DFT results

vdW-DF2 gives BaAlBSnO6 in R3, rhombohedral an E_f of -2.65 eV/atom.
rVV10 predicts that Au3PO4 in P-3m1, trigonal has an E_f of -0.80 eV/atom.
DFT-r2SCAN gives CoAl2Si in P63/mmc, hexagonal an E_f of -0.23 eV/atom.
MACE-MPA-0 (machine-learned potential) gives YOH in R-3m, rhombohedral an E_f of -2.41 eV/atom.
DFT-r2SCAN gives Sr6SeSTe4 in C2/m an E_f of -2.15 eV/atom.
DFT-r2SCAN gives InAlO3 in R-3 an E_f of -2.52 eV/atom.
OFR2 predicts that IrCu8 in I4/mmm, tetragonal (remark: doubtful: it includes the strain energy of another functional's geometry) has an E_f of 0.05 eV/atom.
DFT-PBEsol predicts that ZrRu2N3 in P4/mmm, tetragonal has an E_f of -0.19 eV/atom.
PBEsol+D3 predicts that Cu2In4BiSbTe4 in C222, orthorhombic (remark: doubtful: it includes the strain energy of another functional's geometry) has an E_f of -0.12 eV/atom.
DFT-r2SCAN gives Mg5SSeTe3 in R3m, rhombohedral an E_f of -1.21 eV/atom.
DFT-r2SCAN gives GaIn4AsN4 in Cm, monoclinic an E_f of -0.10 eV/atom.
PET-MAD-S 1.6 (machine-learned potential) predicts that Rb2NaInI4 in P2/m, monoclinic has an E_f of -1.46 eV/atom.
DFT-PBEsol predicts that Rb2PdHg2Cl8 in C2/m, monoclinic has an E_f of -1.10 eV/atom.
DFT (LDA) predicts that HfAuMg2 in F-43m has an E_f of -0.25 eV/atom.
PET-OMat-S (machine-learned potential) predicts that ScGaAl3N5 in Imm2, orthorhombic has an E_f of -1.26 eV/atom.
DFT-r2SCAN predicts that SrH4O2Cl2 in C2/m, monoclinic has an E_f of -1.63 eV/atom. Experimentally, SrH4O2Cl2 (C2/c) has a formation enthalpy of -1438 kJ/mol (298 K).
AM05 gives Cu2SiSTeSe in P21 (remark: doubtful: it includes the strain energy of another functional's geometry) an E_f of -0.21 eV/atom.
rev-vdW-DF2 predicts that LiTeO3F in C2/m, monoclinic (remark: doubtful: it includes the strain energy of another functional's geometry) has an E_f of -1.41 eV/atom.
DFT-PBEsol predicts that B3AlNSb3 in R3m, rhombohedral has an E_f of 0.65 eV/atom.
DFT-r2SCAN predicts that MgSc2In in P4/mmm has an E_f of -0.37 eV/atom.
DFT-r2SCAN predicts that VAu5 in P2/m has an E_f of -0.05 eV/atom.
DFT-PBEsol gives Nb4AsP3 in Cm an E_f of -1.02 eV/atom.
DFT-HSE06 predicts that CaRu2P2 in I4/mmm, tetragonal has an E_f of -1.09 eV/atom.
DFT-r2SCAN predicts that Ni7Zn in Fm-3m, cubic has an E_f of -0.05 eV/atom.
DFT (LDA) gives Hf2MoAu in Fm-3m, cubic an E_f of -0.34 eV/atom.
DFT-PBEsol predicts that Al3B2P3As2 in R3m, rhombohedral has an E_f of -0.19 eV/atom.
DFT-HSE06 gives LiGaSnS4 in I-4, tetragonal (remark: doubtful: it includes the strain energy of another functional's geometry) an E_f of -0.83 eV/atom.
MS-PBEl gives HfSe in P-6m2, hexagonal an E_f of -1.17 eV/atom.
PET-OMat-S (machine-learned potential) gives Sr6Te2S3Se in C2, monoclinic an E_f of -1.96 eV/atom.
MACE-MPA-0 (machine-learned potential) gives Sn2Pb3Si3 in Amm2, orthorhombic an E_f of 0.30 eV/atom.
OFR2 predicts that Heusler MnNi2Sb has an E_f of -0.13 eV/atom.
DFT-PBEsol predicts that Hg4SSe2Te in C2/m has an E_f of -0.09 eV/atom.